| compound | symmetry | case | theory | remark | result | experimental value |
|---|---|---|---|---|---|---|
| Ba2HgSb2 | Cmc21 | neutral Hg-on-Ba antisite (7-fold site), 30-atom cell | DFT-r2SCAN | - | computed largest energy gap near the Fermi level 0.254 eV; computed ε(lowest unoccupied) − ε(highest occupied) 0.254 eV | - |
| trilead tetraoxide | Pbam, no. 55 | substitutional Gd impurity at the Pb site (Gd(Pb)) (site 1 of 2), sublattice concentration 1/12 | DFT-r2SCAN | doubtful: the cells may be in different spin or electronic states, so their differences needn't come from the stated change | computed largest energy gap near the Fermi level 1.237 eV | Pb3O4 (P42/mbc): band gap = 2.1 eV (n-type) |